DFT results

LAK on r2SCAN geometries predicts that a Zn atom (bonded to 4 O; to 3 O without the defect; 3.78 Å from the defect) at an O vacancy (charge +2; the missing O was bonded to 2 In and 2 Zn; nearest metals Zn at 2.2 Å, In at 2.3 Å, In at 2.4 Å, Zn at 2.5 Å and Zn at 3.4 Å) in non-crystalline InGaZnO4 (remark: such values missed their lab check; a learned potential made the glass) has a ⁶⁷Zn C_Q of 23.6 MHz.